DFT results

When the copper aluminum indium selenide Cu₃Al₂InSe₆ in #5 is calculated with optB88-vdW, the conduction-band effective mass is 0.15 m0.
We ran DFT-r2SCAN on the potassium manganese chloride KMnCl₃ in #11 (remark: not the ground state; doubtful) and found that its conduction-band effective mass is 3.05 m0.
When a (110) slab of manganese gallium germanide Mn₂GaGe in #107 (5.7 Å thick film) is calculated with DFT-HSE06, the work function φ is 4.11 eV.
When a Co-on-Ni substitution in intermetallic Hf₃Fe₂Ni in #123 (1-in-4 replacement) is calculated with r²SCAN+rVV10, the density of states N(E) averaged over approximately EF ± 0.4 eV is 0.679 states/eV per atom.
We ran DFT-r2SCAN on neutral O at an interstitial site in ordered AlAs₀.₂Sb₀.₈ in #44 (50-atom supercell, referenced to the pure elements) and found that its energy of formation is -1.54 eV.
We ran DFT (LDA) on a neutral Ir vacancy (next to 8 Ir and 5 Si) in iridium cobalt silicide Ir₃CoSi₂ in #26 (24-atom supercell, referenced to the pure elements) (remark: doubtful: it includes the strain energy of another functional's geometry) and found that its energy of formation is 1.70 eV.
We ran DFT-HSE06 on a neutral O vacancy (site 2 of 6) in SrTaNO₂ in #6 (30-atom supercell, referenced to the pure elements) (remark: doubtful: it includes the strain energy of another functional's geometry) and found that its energy of formation is 6.20 eV.
When a (110)-oriented intermetallic Ta₅Ru₃ surface in #123 (11.2 Å thick film) is calculated with DFT-r2SCAN, the density of states N(E) averaged over approximately EF ± 0.2 eV is 0.754 states/eV per atom.
When Ta4WC5 in C2/m is calculated with DFT-PBEsol, the density of states N(E) averaged over approximately EF ± 0.2 eV is 0.328 states/eV per atom, the shear modulus (VRH average) is 226.3 GPa, the VRH-averaged elastic modulus E is 558.9 GPa, the VRH Poisson's ratio is 0.235, the polycrystalline longitudinal elastic wave velocity vl is 6.625 km s⁻¹ and the polycrystalline shear wave velocity is 3.899 km s⁻¹.
When La6RhTe2 in P-62m is calculated with DFT (LDA) (remark: doubtful: it includes the strain energy of another functional's geometry), the formation energy from the elements is -0.89 eV per atom.
We ran CAM-B3LYP on the iridium phosphide IrP₂ in #14 and found that its calculated band-gap energy is 3.86 eV. When IrP2 (P21/c) is measured, the optical gap is 1.1 eV (arsenopyrite, single crystal, 295 K, contains 0.24 wt% Sn and 0.006 wt% Cu, optical absorption).
When the magnesium hafnium arsenide MgHfAs in #69 is calculated with BLYP, the density of states N(E) averaged over approximately EF ± 0.4 eV is 0.395 states/eV per atom.